| crystal | symmetry | system | method | remark | result |
|---|---|---|---|---|---|
| epsilon1-copper germanide | - | - | vdW-DF-cx | - | calculated band gap Eg 0.00 eV |
| Al2MnV | F-43m | -3% uniaxial strain along [110] | rSCAN | doubtful | calculated band gap Eg 0.18 eV |
| cesium germanium tribromide (CsGeBr3) | Pnma | - | PBEsol | - | calculated band gap Eg 2.39 eV |
| otavite (cadmium carbonate) | R-3c | at 1.5 GPa | PBEsol | - | stiffness matrix element C33 106.3 GPa; stiffness matrix element C44 37.04 GPa; VRH Poisson's ratio 0.353; speed of sound (longitudinal, polycrystalline) 5.596 km/s; transverse wave speed cT in a polycrystalline solid 2.668 km/s; θD from the mean sound velocity 397.9 K |
| Al3RhHf2 | R-3m | - | SCAN | - | E_form -0.77 eV/atom |
| AlZr2Si2 | Immm | - | r2SCAN+SOC | - | E_form -0.80 eV/atom |
| PdSrSb | P-6m2 | +3% uniaxial strain along [1-100] | HSE06 | - | lowest zone-centre optic mode frequency (negative when imaginary) 83.34 1/cm |
| Hg2Cd3MgS6 | P3m1 | +1.6% uniaxial strain along [11-20] | SevenNet-l3i5+D3(BJ) (machine-learned potential) | - | lowest zone-centre optic mode frequency (negative when imaginary) 18.26 1/cm |
| Mo6RuAlC4 | P-6m2 | - | LAK | - | density of electronic states g(E) within roughly 0.4 eV on either side of the Fermi level 0.632 states/eV per atom |
| LaY2NC2 | P-3m1 | +2% biaxial strain in the (0001) plane | r2SCAN | - | cell length a 3.681 Å; lattice constant c 8.982 Å; ρ_calc 5.589 g/cm3; mean distance to the closest neighbouring atom 2.574 Å; minimum first-shell distance around Y 2.525 Å; maximum distance from Y to its first-shell neighbors 2.591 Å |
| V2ZrS3Se3 | P3m1 | - | r2SCAN+D3(BJ) | - | magnetic moment per atom 0.24 μB per atom |
| Lu2SrS2H4 | I4/mmm | +0.5% uniaxial strain along [100] | CHGNet 0.3.0 (machine-learned potential) | without LO-TO splitting | highest phonon wavenumber at q = 0 (without LO–TO splitting) 1162 1/cm |
| ZrRhPdAl | F-43m | - | mBEEF | - | calculated band gap Eg 0.00 eV |
| ZrHf4S9Te | P3m1 | - | SCAN+rVV10 | doubtful: it includes the strain energy of another functional's geometry | E_form -1.73 eV/atom |
| Mo3VN4 | P-3m1 | - | LDA | - | average volume per atom 9.3 Å³ per atom |
| Nb2TiCN2 | Cm | - | PBEsol | - | average volume per atom 10.5 Å³ per atom |
| NbVAu2 | P4/mmm | +0.75% biaxial strain in the (110) plane | PBEsol | - | average volume per atom 16.0 Å³ per atom |
| lead(IV) chloride (PbCl4) | C2/c | at 3 GPa | LDA | - | calculated minimum direct band gap 1.289 eV |
| Al4Ti5Y | P4/mmm | - | HSE06 | - | calculated band gap Eg 0.00 eV |
| Cr7Ge | Pm-3 | +1% biaxial strain in the (001) plane, other dimensions held | HISS | - | density of electronic states g(E) within roughly 0.2 eV on either side of the Fermi level 0.480 states/eV per atom; ΔE vs. the undeformed cell 4.872 meV/atom; average of the two in-plane principal stresses (tension taken as positive) 6.772 GPa |
| W3HfTa2 | Cmmm | - | r2SCAN | - | density of electronic states g(E) within roughly 0.2 eV on either side of the Fermi level 0.926 states/eV per atom; directionally averaged bare plasma frequency 6.970 eV; orientation-averaged ρλ product 6.550 10⁻¹⁶ Ω m² |
| SnGe6C | P3m1 | +0.75% uniaxial strain along [0001] | PBEsol | without LO-TO splitting | highest phonon wavenumber at q = 0 (without LO–TO splitting) 579 1/cm |
| Zn3HgMgTe5 | R3m | - | LDA | - | E_form -0.43 eV/atom |
| CuSrAs | P6_3/mmc | - | PET-OMAD-S (machine-learned potential) | - | stiffness matrix element C44 36.28 GPa; VRH Poisson's ratio 0.220; speed of sound (longitudinal, polycrystalline) 4.451 km/s; transverse wave speed cT in a polycrystalline solid 2.665 km/s; θD from the mean sound velocity 314.8 K |